DFT results

CoNiGe4 [R-3m], at 7.5 GPa | HSE06 | DOS within ~0.2 eV of E$_{F}$ 0.174 states/eV per atom
Cd$_{4}$Al [Immm, #71], fixed Mg$_{4}$Al cell | SCAN | DOS within ~0.2 eV of E$_{F}$ 0.339 states/eV per atom
Ga$_{3}$BN$_{2}$P$_{2}$ [P3m1, #156] | vdW-DF-cx | DOS within ~0.2 eV of E$_{F}$ 0.061 states/eV per atom
WAg2Ni [P4/mmm] | r²SCAN+rVV10 | DOS within ~0.2 eV of E$_{F}$ 1.099 states/eV per atom | avg. Fermi velocity v$_{F}$ 3.045 10⁵ m/s